hydrogenated amorphous silicon carbonitride (SiCN:H) with 39% H (modelled as Si36N22C28H54), reaction Si-N + NH3 → Si-NH2 + H-N of one molecule with one Si-N bond, at one 1.72 Å bond picked as typical, with the attacked Si bonded to 2 N and 2 C, and the leaving N to 3 Si at angles of 113° and 121° to the bond; r2SCAN on r2SCAN+rVV10 geometries (remark: not checked against measurements; the glass is a bond-switching model); relative energy ΔE of the reactant complex (free gas + empty glass = 0): -0.23 eV
gas-phase DEA channel Sb(CF3)Cl2 + e⁻ → SbCl2 + CF3⁻; PBE0-D3(BJ)//ωB97X-D3(BJ) (remark: not checked against measurements); thermochemical threshold at 0 K: 0.64 eV
W (space group Im-3m), in hydrostatic tension; DFT (r2SCAN) (remark: past the first instability in r2SCAN); energy change ΔE from the unstrained state at 12% average linear strain: 1434.0 meV atom⁻¹; energy change ΔE from the unstrained state at 14% average linear strain: 1839.0 meV atom⁻¹; energy change ΔE from the unstrained state at 16% average linear strain: 2264.4 meV atom⁻¹; energy change ΔE from the unstrained state at 18% average linear strain: 2703.3 meV atom⁻¹; energy change ΔE from the unstrained state at 20% average linear strain: 3150.0 meV atom⁻¹
gas-phase electron-impact dissociative ionization GeHI2 + e⁻ → H⁺ + GeI2 + 2e⁻; CCSD(T)//ωB97X-D3(BJ) (remark: not checked against measurements); thermochemical threshold at 0 K: 15.11 eV
Si-terminated PtSi(011) with adsorbed cyclo[CH2CH2CHCHCH] (axes b < a < c); r2SCAN+rVV10//rev-vdW-DF2 (remark: the same calculation in rev-vdW-DF2 missed its lab check); E_f (vs. CH4(g), H2(g)): 3.85 eV
the gas-phase dissociative ionization e⁻ + Ge(SiH3)2 → Ge(SiH3)⁺ + SiH3 + 2 e⁻; ωB97M-V//ωB97X-D3(BJ) (remark: not checked against measurements); thermochemical threshold at 0 K: 9.94 eV
amorphous SiO2 with 4.1 OH per 100 Å² of surface, reaction [C4H9O3P]H* + Hf(MeCp)2Me(OMe) → [C4H9O3P]Hf(MeCp)2(OMe)* + CH4 (Hf(MeCp)2Me(OMe) = methoxo(methyl)bis(methylcyclopentadienyl)hafnium) at a full inhibitor layer of butylphosphonic acid (bound by BuPO3H2 + OH* → PC4H10O3* + H2O; 3.4 per nm²), 1.45 nm² cell; optB88-vdW//r2SCAN+rVV10 (remark: not checked against measurements; one patch of a glass that a learned potential made; the slab has a lower form; the top may be a constrained point on the way into the layer); apparent activation energy relative to the separated reactants: 0.17 eV
single molybdenum adatom on the (111) surface of iridium with quarter-monolayer iodine coverage; DFT (PBEsol) (remark: the same calculation in r2SCAN+rVV10 missed its lab check on metal adatoms; the adatom is metastable, as it's lower once it enters or rearranges the surface; the added element's arrangement is assumed); adatom binding energy relative to the free atom (negative = bound): -6.224 eV
In-Ga-Zn oxide (amorphous, 3:1:2 metal atomic ratio), O atom (bonded to 4 In; 2.98 Å from the defect) at interstitial H (charge -1; as a hydroxyl; nearest metals In at 2.3 Å, In at 2.4 Å, In at 2.4 Å, In at 2.8 Å and In at 2.9 Å); LAK on r2SCAN geometries (remark: such values missed their lab check; a learned potential made the glass; it may ionize in a larger cell; metals trap two of the electrons, and in HSE06 such forms are almost never as stable as charge +1); ¹⁷O NMR quadrupolar coupling parameter C_Q: 1.92 MHz
distorted cubic TaN(100) without adsorbates, C atom (in C2H3O; bonded to O and C, and to Ta of the surface) of reacted acetic acid (split into C2H3O (on Ta) and OH (on Ta)), coverage 0.65 per nm²; r2SCAN+rVV10 (remark: the thin slab distorts; the surface is metastable, as it has a lower form; other products may be lower); internuclear distance of the carbon-oxygen bond: 1.29 Å; bonded C–C distance: 1.49 Å; interatomic distance of the C-Ta bond (adsorbate to substrate): 2.20 Å; z coordinate relative to the highest non-hydrogen atom of the slab without adsorbate: 1.5 Å
wurtzite GaN with Ca on 12.5% of the cation sites and compensating vacancies on 4.17% of the N sites, stress-free, one quasi-random Ga42Ca6N46 cell; HSE06 on r2SCAN+rVV10 geometries (remark: this method missed its lab check); computed E_g (counting any defect levels): 1.26 eV
tetragonal (P42/nmc) Hf0.5Zr0.5O2 with Pb on 9.38% of the cation sites and compensating vacancies on 4.69% of the O sites, stress-free, one quasi-random Zr15Hf14Pb3O61 cell; DFT (PBEsol) (remark: not checked against measurements; the tetragonal cell is distorted, and is tetragonal only on average); pseudocubic lattice parameter, shortest axis: 5.099 Å; intermediate-length cell edge in the pseudocubic setting: 5.139 Å; pseudocubic long-axis length: 5.196 Å